HSE06 gives SrCaCuO<sub>3</sub> (space group Imm2, #44) a high-frequency dielectric constant ε<sub>∞</sub> of 4.19, a refractive index of 2.05, a birefringence of 0.326, a reflectance in the transparent region below the gap of 0.118 and a clamped-ion polarisability of 9.95 Å³ per formula unit.

r2SCAN+rVV10 predicts that Ga2CrS4 (space group P-1) has a mean onsite force constant of the gallium atoms of 171 N/m, a mean onsite force constant of the chromium atoms of 122 N/m and a mean onsite force constant of the sulfur atoms of 141 N/m.

r2SCAN gives CaMnOSe (space group Cmc2<sub>1</sub>, #36) (at 300 K) an upper cut-off frequency enclosing 50% of the integrated spectral thermal conductivity κ(ω) for 100 nm grains of 62 cm-1 and an upper cut-off frequency enclosing 90% of the integrated spectral thermal conductivity κ(ω) for 100 nm grains of 168 cm-1.

r2SCAN+SOC gives 4H-Ge (remark: The undoped crystal's own electrons and holes change the coefficient by 10 μV/K or more up to 10¹⁸ per cm³ at 300 K, up to 10¹⁹ at 600 K and up to 10²⁰ at 900 K, and the second set's often at heavier doping and lower temperature too. Those values, of which some even have their sign reversed, hang on the gap, and on giving electrons and holes the same relaxation time. r2SCAN usually makes a gap too narrow. HSE06 gives these bands a gap of 0.53 eV) a 300 K conductivity-to-relaxation-time ratio (undoped) of 0.032 ×10¹⁸ per Ω m s, a 600 K conductivity-to-relaxation-time ratio (undoped) of 0.54 ×10¹⁸ per Ω m s and a 900 K conductivity-to-relaxation-time ratio (undoped) of 2.0 ×10¹⁸ per Ω m s.

r2SCAN+SOC gives holes in Lu<sub>4</sub>Hf<sub>3</sub>O<sub>12</sub> (space group P-1, #2) (remark: The holes are so heavy that they may hop rather than move in bands, which the calculation assumes) a S at carrier concentration 1e+18 cm⁻³ and T = 900 K of 886 μV/K, a S at carrier concentration 1e+19 cm⁻³ and T = 900 K of 687 μV/K, a S at carrier concentration 1e+20 cm⁻³ and T = 900 K of 489 μV/K and a S at carrier concentration 1e+21 cm⁻³ and T = 900 K of 292 μV/K.

r2SCAN+U predicts that Ni<sub>5</sub>O<sub>8</sub> (space group R-3m, #166) (at 300 K) has a cutoff frequency for 50% of the phonon heat transport of 98 cm-1 and a cutoff frequency for 90% of the phonon heat transport of 250 cm-1.

HSE06 predicts that CuNb<sub>2</sub>O<sub>6</sub> (space group C2/m, #12) has a high-frequency dielectric constant ε<sub>∞</sub> of 4.53, a refractive index of 2.13, a birefringence of 0.138, a reflectance in the transparent region below the gap of 0.130 and a clamped-ion polarisability of 14.0 Å³ per formula unit.

HSE06+SOC predicts that holes in Ca<sub>2</sub>AsPO<sub>7</sub> (space group Cm, #8) has a (S²σ/τ)_max at T = 300 K of 6.5 ×10¹⁰ W/(m K² s), a (S²σ/τ)_max at T = 600 K of 8.2 ×10¹⁰ W/(m K² s) and a (S²σ/τ)_max at T = 900 K of 8.8 ×10¹⁰ W/(m K² s).

r2SCAN+U gives Mg<sub>7</sub>NiSi<sub>4</sub>O<sub>16</sub> (space group P-1, #2) (at 600 K) a phononic part of the thermal conductivity of 4.9 W/m·K, a κ<sub>lat</sub> without phonon-isotope scattering of 5.0 W/m·K, a lattice thermal conductivity of a polycrystal with 100 nm grains of 4.1 W/m·K, a phonon thermal diffusivity D<sub>ph</sub> of 1.4 mm²/s, a volumetric heat capacity at constant volume of 3.56 MJ/(m³ K) and a heat-capacity-weighted phonon–phonon linewidth in per cent of frequency of 2.7.

r2SCAN gives La2MgSnO6 (space group P21/c) an electron Fröhlich coupling constant of 2.35, an electron polaron stabilization energy of 152 meV, a conduction-band polaron mass of 1.1 m₀, a hole Fröhlich coupling constant of 3.55, a h⁺ polaron binding energy of 233 meV and a hole polaron effective mass of 3.4 m₀.

r2SCAN+rVV10 predicts that ordered Hg<sub>0.5</sub>Cd<sub>0.5</sub>Se (space group R3m, #160) has a mean onsite force constant of the mercury atoms of 67 N/m, a mean onsite force constant of the cadmium atoms of 87 N/m and a mean onsite force constant of the selenium atoms of 113 N/m.

r2SCAN predicts that InO(OH) (space group Pmn21) has an In rms displacement from equilibrium along a, ⟨u_a²⟩^(1/2), at 298 K of 0.062 Å, a √⟨u_b²⟩ of In at 298 K of 0.071 Å, an rms displacement of In along c at 298 K of 0.066 Å, an O rms displacement from equilibrium along a, ⟨u_a²⟩^(1/2), at 298 K of 0.078 Å, a √⟨u_b²⟩ of O at 298 K of 0.077 Å and an rms displacement of O along c at 298 K of 0.077 Å.

r2SCAN gives Ba<sub>3</sub>YRhO<sub>6</sub> (space group R-3c, #167) a total (electronic + ionic) dielectric constant of 14.9.

r2SCAN predicts that Al2O3 (space group C2/m) has a frequency of the strongest IR mode of 499 cm-1, an intensity of the strongest IR band of 408 km/mol, a sum of IR intensities of 3881 km/mol and a largest ω<sub>LO</sub> among the polar modes of 950 cm-1.

r2SCAN+rVV10 predicts that CuGaTeSe (space group I2<sub>1</sub>2<sub>1</sub>2<sub>1</sub>, #24) has a heat capacity per unit mass at constant volume and 298 K of 0.280 J g⁻¹ K⁻¹.

r2SCAN+SOC predicts that CaIr2Ge2 (space group I4/mmm) (remark: The undoped crystal's own electrons and holes change the coefficient by 10 μV/K or more up to 10²¹ per cm³ at 300 K, up to 10²¹ at 600 K and up to 10²¹ at 900 K, and the second set's often at heavier doping and lower temperature too. Those values, of which some even have their sign reversed, hang on the overlap, and on giving electrons and holes the same relaxation time) has a conductivity-to-relaxation-time ratio (undoped, a direction, 300 K) of 290 ×10¹⁸ per Ω m s, a conductivity-to-relaxation-time ratio (undoped, a direction, 600 K) of 290 ×10¹⁸ per Ω m s, a conductivity-to-relaxation-time ratio (undoped, a direction, 900 K) of 290 ×10¹⁸ per Ω m s, an intrinsic electrical conductivity in the c direction divided by the relaxation time at 300 K of 500 ×10¹⁸ per Ω m s, an intrinsic electrical conductivity in the c direction divided by the relaxation time at 600 K of 500 ×10¹⁸ per Ω m s and an intrinsic electrical conductivity in the c direction divided by the relaxation time at 900 K of 500 ×10¹⁸ per Ω m s.